Simulation summary

compound, space group, system, functional, WF [eV], observed
CsBa4Au5, Cmcm, (010) surface, PBE, 1.99, -
AlKPd2Tl (001), I4/mmm, -, r²SCAN+rVV10, 2.08, -
As2Pd2Rb (001), I4/mmm, -, r2SCAN, 1.09, -
Ba2La2Rh7 (0001), P-3m1, -, PBE, 1.76, -
CuSe2, Pnnm, (101) surface, r2SCAN, 5.24, -
PSeTh (001), P4/nmm, -, r²SCAN+rVV10, 4.25, -
LaY (101), P4/nmm, -, PBE, 3.03, -
LaRe4Zr (0001), P-3m1, -, PBE, 2.31, -
AcPt2Si2 (001), I4/mmm, -, r2SCAN, 1.80, -
ThHfSb, I4/mmm, (001) surface, r2SCAN, 2.52, -
BiHf2Th (131), Cmcm, -, r2SCAN, 3.78, -
Al2Ge2La (0001), P-3m1, -, PBE, 4.23, -
CsPt3 (0001), P63/mmc, -, PBE, 1.84, -
Pt2Be, I4/mmm, (103) surface, PBE, 5.40, -
NbPtSi (011), Pnma, -, r2SCAN, 3.88, -
BNb2Si3Zr3 (10-10), P63/mcm, -, r2SCAN, 4.66, -
N4NaTa3 (0001), P-3m1, -, PBE, 2.27, -
body-centered cubic elemental tantalum (310), -, -, r2SCAN, 3.84, Ta (Im-3m): work function 4.13 eV (mean of literature values)
2H-metallic silver (10-11), -, -, r2SCAN, 4.23, Ag (Fm-3m): work function 4.3 eV (bulk)
CaPtSi2Zn (110), I4mm, -, r2SCAN, 3.67, -
B2CsOs2 (001), I4/mmm, -, r²SCAN+rVV10, 1.40, -
Cu3Hf3SbSn3 (11-20), R3c, -, r2SCAN, 4.57, -
As4CaCsPd4 (001), P4/mmm, -, PBE, 1.44, -
CrIr3, Pm-3m, "(111) surface, no spin", PBE, 5.34, -
BaSc4Au4, P4/nmm, (001) surface, r2SCAN, 1.87, -
YNi2Si2, I4/mmm, "(112) surface, no spin", r2SCAN, 4.30, -
CaPd2Y (110), Fm-3m, -, PBE, 3.04, -
Al3GeLa (110), I4mm, -, PBE, 3.73, -
AuIrSr2 (100), Fm-3m, -, PBE, 2.28, -
Cu2ZnZr (110), Fm-3m, -, PBE, 4.00, -
CIn2Ta2 (0001), R-3m, -, r2SCAN, 4.07, -
La2Si (211), I4/mcm, -, PBE, 3.10, -